DFT results

Crystal; Symmetry; Case; Theory; Remark; Electron band mass [m₀]; measured
orthorhombic K5PS4Cl2; Amm2; -; r2SCAN; doubtful; 1.41; -
monoclinic W2MoS6; Cm; (001) biaxial strain, ε_∥ = +2.4%, ε_⊥ = 0; PBE+D3(BJ); doubtful; 0.58; -
Sr3V2O8; R-3m; +2.4% uniaxial strain along [0001]; r2SCAN; -; 2.21; -
monoclinic Zn5S3Se2; Cm; -; LDA; -; 0.14; -
rhombohedral Li2TaNbS6; R3; -; LDA; -; 0.51; -
tetragonal ScInN2; P4/mmm; -; LDA; doubtful; 0.31; -
SiO2; I4/mmm; at 3 GPa; PBEsol; -; 0.61; SiO2 (amorphous): electron mass 0.5 m_e (film, tunnelling effective mass, thermally grown thin oxide, Fowler-Nordheim tunnelling)
K5CuSe3; P-62m; on the lattice of K5NaSe3; PBEsol; -; 0.23; -